First-principles data

- Mg₃Al₂As₄ in P4̄2m, #111: r2SCAN meta-GGA crystal density 3.39 g/cc, formation energy with respect to competing phases 171 meV/atom, atomisation energy per atom 3.19 eV/atom
- ZnSc₄Ga₂GeS₁₂ in P2₁, #4: r2SCAN meta-GGA crystal density 3.03 g/cc, formation energy with respect to competing phases 32 meV/atom, atomisation energy per atom 4.57 eV/atom
- MoSi62Sb in R3m: r2SCAN meta-GGA cell volume per atom 20 Å^3/atom
- Y₂TeO₆ in P321, #150: HSE06 hybrid DFT computed band gap 5.2 eV